Computed values

When lanthanum yttrium chromium oxide (LaYCr₂O₆) (space group R3, no. 146) is calculated with DFT-PBE, the lattice constant a is 5.503 Å, the lattice parameter c is 13.27 Å, the ρ_calc is 6.124 g/cm^3, the ⟨d_NN⟩ is 2.048 Å, the smallest first-neighbour distance of chromium is 1.976 Å and the longest Cr bond length in the first coordination shell is 2.003 Å.
When osbornite (titanium nitride) (-0.75% biaxial strain in the (001) plane) is calculated with PBE+D3(BJ)-ATM, the electronic DOS in a window of about ±0.2 eV centered on the Fermi energy is 0.406 states/eV per atom, the average electron speed at the Fermi level is 7.245 10⁵ m/s, the strain energy E_s is 2.227 meV per atom and the mean biaxial stress (tension positive) is -5.381 GPa.
We ran MACE-MPA-0 (machine-learned potential) on ordered Al₀.₂₅Ga₀.₇₅Sb₀.₇₅As₀.₂₅ (space group Cm, no. 8) and found that its mean atomic volume is 28.2 Å³ per atom.
We ran DFT-PBEsol on intermetallic WCoPtNi (space group Pmmm, no. 47) (on the lattice of FeCoPtNi) and found that its magnetic moment is 0.00 Bohr magnetons per atom.
When HgCdSSe (space group R3m) is calculated with DFT-PBEsol, the ρ_calc is 6.555 g/cm^3, the ⟨d_NN⟩ is 2.570 Å, the lattice constant a is 4.234 Å, the lattice parameter c is 20.75 Å and the avg. NN distance at the Hg site (4 neighbors) is 2.612 Å.
We ran PET-MAD-S 1.6 (machine-learned potential) on CsGeBrI₂ (space group P4/mmm, no. 123) and found that its E_f is -1.16 eV/atom.
When niobium molybdenum carbide (Nb₃Mo₃C₄) (space group P4mm, no. 99) (at 2.5 GPa) is calculated with DFT-PBEsol, the electronic DOS in a window of about ±0.2 eV centered on the Fermi energy is 0.471 states/eV per atom.
We ran TPSS on ordered Ga₀.₆Al₀.₄P₀.₂As₀.₈ (space group R3m, no. 160) (remark: doubtful: it includes the strain energy of another functional's geometry) and found that its E_f is -0.41 eV/atom.
We ran DFT-PBE on magnesium nickel phosphide (Mg₃Ni₂₀P₆) (space group Fm3̄m, no. 225) and found that its magnetic moment is 0.00 Bohr magnetons per atom.
When Cu3In2ScO6 (space group P-3m1) is calculated with DFT-PBEsol, the arithmetic mean of the Voigt and Reuss shear moduli is 39.82 GPa, the E_Hill is 109.0 GPa, the C11 is 189.2 GPa, the C12 is 75.76 GPa and the C13 is 109.0 GPa.
We ran DFT-r2SCAN on InGaAlP3 (space group Cm) (+0.8% biaxial strain in the (100) plane) and found that its lattice constant a is 13.11 Å, its lattice parameter b is 3.989 Å, its lattice parameter c is 5.657 Å, its ρ_calc is 3.789 g/cm^3, its ⟨d_NN⟩ is 2.395 Å and its smallest first-neighbour distance of phosphorus is 2.364 Å.
When ordered In₀.₅Ga₀.₅S (space group P6₃mc, no. 186) is calculated with GW (G0W0 from PBE), the calculated minimum vertical band gap is 1.921 eV.